Bi1 O3 Rh1(010) surface (space group Cmcm)
functional: r2SCAN
specific surface energy: 0.9 J/m²

Br2 P2 S3 Se1 Zn8 (space group P-4)
functional: derived from HSE06, and from the study of doping limits (r²SCAN, against HSE06's band edges)
energy difference between the n-type and p-type doping limits: 0.55 eV

Ge1 O8 Ti3 (space group P-4m2)
functional: r²SCAN+U
heat of formation: -2.9 eV/atom

CoAsTe (space group P213)
functional: r²SCAN+rVV10
atomic volume: 18 Å^3/atom

ordered Ac2Te0.5Se0.5S2 (space group Pmma)
functional: HSE06
calculated direct band gap: 3.13 eV
bandgap calculated with spin–orbit coupling (SOC): 3.01 eV

As2 Ni4 Zr1 (space group P42/mnm)
functional: r2SCAN
modulus of elasticity in shear: 72 GPa
E-modulus: 192 GPa

Ge2 Ti1 W5 (space group Pmma)
functional: r2SCAN
modulus of elasticity in shear: 119 GPa
E-modulus: 305 GPa

Ag3 Al4 Cu1 S16 Si4 (space group P-4)
functional: HSE06
bandgap calculated with spin–orbit coupling (SOC): 3.87 eV
mass density: 3.05 g/cm³
ΔE vs. competing phases: 26 meV atom⁻¹